Q: What does DFT (r2SCAN) give for InPdSr₄ (C2/c)?
A: The average Bader charge of Sr is 1.13 e, the average Bader charge of Pd is -1.94 e and the average Bader charge of In is -2.59 e.

Task: estimate the DFT (r2SCAN) result for SnKIO₆ (P312).
Answer: calculated smallest direct gap including spin–orbit coupling (SOC) 3.20 eV

Q: What does DFT (r2SCAN) give for Sr2Zn3InGa4 (P-4m2)?
A: The number of 3d electrons per zinc atom in filled states is 9.9, the mean energy of the filled zinc 3d states measured from the Fermi level is -7.49 eV, the number of 5s electrons per indium atom in filled states is 1.1, the mean energy of the filled indium 5s states measured from the Fermi level is -6.27 eV, the number of 5p electrons per indium atom in filled states is 2.4 and the mean energy of the filled indium 5p states measured from the Fermi level is -3.57 eV.

Task: estimate the DFT (r2SCAN) result for Zn₅Au₅Y₂ (Pmmm).
Answer: shear modulus G 41.9 GPa, elastic modulus 112 GPa, Poisson ratio (ν) 0.34, mass per unit volume 11.3 g/cm^3, hydrostatic bulk modulus 115 GPa and AU 0.12

Task: estimate the DFT (r2SCAN) result for Pt₉TiY₂ (P4/mmm).
Answer: average Bader charge of Y 1.80 e, average Bader charge of Ti 1.71 e and average Bader charge of Pt -0.59 e

Q: What does DFT (r2SCAN) give for AlRh₃Zr₂ (P6₃/mmc)?
A: The elastic stiffness constant C11 is 335 GPa, the elastic stiffness constant C12 is 98.8 GPa, the elastic stiffness constant C13 is 124 GPa, the elastic stiffness constant C33 is 305 GPa and the elastic stiffness constant C44 is 25.7 GPa.

Q: What does DFT (r2SCAN) give for FeNb₃B₇ (Cmcm)?
A: The net magnetic moment μ is 0.00 μB/atom.

Task: estimate the DFT (r2SCAN) result for AlZn₂Au₆ (C2/m).
Answer: elastic stiffness constant C46 -13.6 GPa

Task: estimate the DFT (r2SCAN) result for Ga₂RhNiSr (I4̄m2).
Answer: atomic volume 18.6 A^3/atom

Task: estimate the DFT (r2SCAN) result for Zr8Ge2C3N3 (P-3m1).
Answer: imaginary part of the interband dielectric function at 3 eV 10 and imaginary part of the interband dielectric function at 5 eV 7.6

Task: estimate the DFT (r2SCAN) result for In₃Au₂La₃ (P6̄2m).
Answer: plasma energy 3.57 eV, root mean square (RMS) electron velocity on the Fermi surface 4.61 ×10⁵ m/s, product of resistivity and mean free path 18.8 ×10⁻¹⁶ Ω m², lowest plasma frequency ωp 2.93 eV, maximum plasma frequency 4.59 eV and ρλ along the most favorable axis 12.2 ×10⁻¹⁶ Ω m²

Q: What does DFT (r2SCAN) give for Cu₄SrP₂ (P4₂/mnm)?
A: The imaginary part of the interband dielectric function at 3 eV is 10 and the imaginary part of the interband dielectric function at 5 eV is 7.5.

Q: What does DFT (r2SCAN) give for SnAl₃In₂Sr₅ (P6̄m2)?
A: The reflectivity for light of wavelength 450 nm is 51 %, the reflectivity for light of wavelength 550 nm is 53 %, the reflectivity for light of wavelength 633 nm is 53 % and the reflectivity for light of wavelength 650 nm is 54 %.

Q: What does DFT (r2SCAN) give for GaCaGe (Pnma)?
A: The C_abs/V of a small sphere in water (400–700 nm) is 11 μm²/μm³ and the C_abs/V of a small sphere in water (700–1350 nm) is 5.0 μm²/μm³.

Task: estimate the DFT (r2SCAN) result for Pd₈Mg₂As (Immm).
Answer: PDOS(EF) of palladium 4d orbitals per eV per atom of Pd 0.23, PDOS(EF) of arsenic 4s orbitals per eV per atom of As 0.058 and PDOS(EF) of arsenic 4p orbitals per eV per atom of As 0.48

Task: estimate the DFT (r2SCAN) result for tantalum disilicide (I4/mmm).
Answer: ε′(633 nm) 9.8 and imaginary part of the dielectric constant at a wavelength of 633 nm 20